Simulation summary

[GGA-PBEsol] monoclinic Ba1 In4 Zn1 (P21/m, no. 11): density of states within about 0.4 eV of the Fermi level = 0.401 states/eV per atom
[GGA-PBEsol] TaPtAl (F-43m): bulk modulus = 189 GPa